Simulation summary

## the gas-phase dissociative electron attachment e⁻ + InF(OH)2 → In(OH)2 + F⁻
PBE0-D3(BJ)//ωB97X-D3(BJ) results
remark: not checked against measurements
thermochemical onset at 0 K: 1.19 eV

## gas-phase reaction e + BCl(OH<sub>2</sub>) → B(OH<sub>2</sub>) + Cl⁺ + 2e
CCSD(T)//ωB97X-D3(BJ) results
remark: not checked against measurements
thermochemical onset at 0 K: 18.06 eV

## the gas-phase dissociative electron attachment e⁻ + Ir(CO)(CNMe) → Ir(CNMe)⁻ + CO, CNMe: methyl isocyanide
PBE0-D3(BJ)//ωB97X-D3(BJ) results
remark: not checked against measurements; includes a large, rough spin-orbit shift
thermochemical onset at 0 K: 1.63 eV

## gas-phase dissociative ionization e⁻ + Mo(NtBu)(OH)2 → Mo(NtBu)(OH)⁺ + OH + 2 e⁻
ωB97M-V//ωB97X-D3(BJ) results
remark: not checked against measurements; a ground state's spin is unsure
thermochemical onset at 0 K: 11.25 eV

## the gas-phase ion-pair formation e⁻ + NH2I → NH2⁺ + I⁻ + e⁻
r²SCAN-D4//ωB97X-D3(BJ) results
remark: not checked against measurements
thermochemical onset at 0 K: 9.78 eV

## dissociative electron attachment to gas-phase WF<sub>2</sub>(OH) producing WF<sub>2</sub>⁻ and OH
ωB97M-V//ωB97X-D3(BJ) results
remark: not checked against measurements; a ground state's spin is unsure
thermochemical onset at 0 K: 3.22 eV

## dissociative (e,2e) ionization of gas-phase Si(NCO)<sub>3</sub> to NCO⁺ and neutral Si(NCO)<sub>2</sub>
B2GP-PLYP-D3(BJ)//ωB97X-D3(BJ) results
remark: not checked against measurements
thermochemical onset at 0 K: 15.12 eV

## gas-phase reaction e + TaFCl<sub>4</sub> → TaFCl<sub>3</sub> + Cl⁺ + 2e
ωB97M-V//ωB97X-D3(BJ) results
remark: not checked against measurements
thermochemical onset at 0 K: 16.73 eV

## gas-phase dissociative ionization e⁻ + MoO2Cl2(py) → MoO2Cl(py) + Cl⁺ + 2 e⁻, py: pyridine
PBE0-D3(BJ)//ωB97X-D3(BJ) results
remark: not checked against measurements
thermochemical onset at 0 K: 16.22 eV

## gas-phase dissociative electron attachment e⁻ + ZnEt(OH) → ZnEt⁻ + OH
PBE0-D3(BJ)//ωB97X-D3(BJ) results
remark: not checked against measurements
thermochemical onset at 0 K: 3.45 eV

## gas-phase ion-pair formation e⁻ + GaMeI → GaMe⁺ + I⁻ + e⁻
r²SCAN-D4//ωB97X-D3(BJ) results
remark: not checked against measurements
thermochemical onset at 0 K: 6.69 eV

## gas-phase DI process e⁻ + NbO(OH) → 2e⁻ + NbO⁺ + OH
B2GP-PLYP-D3(BJ)//ωB97X-D3(BJ) results
remark: not checked against measurements
thermochemical onset at 0 K: 11.79 eV

## gas-phase dissociative electron attachment e⁻ + Ga(MeCp) → Ga⁻ + MeCp
CCSD(T)//ωB97X-D3(BJ) results
remark: not checked against measurements; an atom's spin-orbit lowering may be too small
thermochemical onset at 0 K: 3.33 eV

## gas-phase dissociative ionization e⁻ + AsEt2 → AsEt + C2H5⁺ + 2 e⁻
PBE0-D3(BJ)//ωB97X-D3(BJ) results
remark: not checked against measurements
thermochemical onset at 0 K: 10.56 eV

## gas-phase dissociative ionization e⁻ + Al(iBu) → Al + iBu⁺ (rearranged) + 2 e⁻
B2GP-PLYP-D3(BJ)//ωB97X-D3(BJ) results
remark: not checked against measurements
thermochemical onset at 0 K: 9.22 eV

## the gas-phase ion-pair formation e⁻ + GeMe3Br → GeMe2Br⁺ + CH3⁻ + e⁻
ωB97M-V//ωB97X-D3(BJ) results
remark: not checked against measurements
thermochemical onset at 0 K: 10.17 eV